Computed values

r2SCAN meta-GGA predicts that BaCaAu2In2 (P-3m1) has a N(E<sub>F</sub>) with SOC of 0.78 per eV per atom.
r2SCAN+rVV10 gives AuLa₃N (Ima2, #46) a N(E<sub>F</sub>) with SOC of 0.65 per eV per atom.
r2SCAN meta-GGA predicts that Pd<sub>8</sub>Au<sub>2</sub>S (P-1) has a N(E<sub>F</sub>) with SOC of 0.51 per eV per atom.
r2SCAN meta-GGA gives RhPd2Pt (P4/mmm) a N(E<sub>F</sub>) with SOC of 1.18 per eV per atom.
r2SCAN meta-GGA predicts that PtGa<sub>3</sub> (Cmcm) has a N(E<sub>F</sub>) with SOC of 0.25 per eV per atom.
r2SCAN+rVV10 predicts that Ti2Te3Se (P-3m1) has a N(E<sub>F</sub>) with SOC of 0.39 per eV per atom.
r2SCAN meta-GGA gives MnRuIr4 (Pmmm) a N(E<sub>F</sub>) with SOC of 0.86 per eV per atom and a cohesive energy E<sub>c</sub> including the spin-orbit interaction of 5.96 eV per atom.
r2SCAN meta-GGA predicts that La<sub>3</sub>Ir<sub>2</sub>Sn<sub>7</sub> (Cmmm) has a N(E<sub>F</sub>) with SOC of 0.47 per eV per atom.
r2SCAN meta-GGA gives YPt<sub>5</sub>Ge (P4/mmm) a N(E<sub>F</sub>) with SOC of 0.26 per eV per atom.
r2SCAN meta-GGA gives Sc<sub>4</sub>PTe<sub>2</sub>S (P2/m) a N(E<sub>F</sub>) with SOC of 0.45 per eV per atom.
r2SCAN meta-GGA predicts that Cu<sub>4</sub>InSb (F-43m) has a N(E<sub>F</sub>) with SOC of 0.33 per eV per atom.
r2SCAN meta-GGA predicts that VIr3 (P63/mmc) has a N(E<sub>F</sub>) with SOC of 0.37 per eV per atom and a cohesive energy E<sub>c</sub> including the spin-orbit interaction of 6.50 eV per atom.
r2SCAN meta-GGA predicts that NiPt<sub>3</sub>Zn (C2/m) has a N(E<sub>F</sub>) with SOC of 0.72 per eV per atom and a cohesive energy E<sub>c</sub> including the spin-orbit interaction of 4.53 eV per atom.
r2SCAN meta-GGA gives UOs2Zn20 (Fd-3m) a N(E<sub>F</sub>) with SOC of 0.30 per eV per atom.
r2SCAN+rVV10 predicts that MgSnSb (P2<sub>1</sub>/m) has a N(E<sub>F</sub>) with SOC of 0.25 per eV per atom.
r2SCAN meta-GGA predicts that CuVTe2 (P21/m) has a N(E<sub>F</sub>) with SOC of 0.19 per eV per atom.